Calculated properties

When Li2PtAl (space group F-43m) (face: (1 1 0), rich: Li) is calculated with r2SCAN, the (110) surface energy for the lowest-energy termination under the most Li-rich conditions is 0.74 J/m2.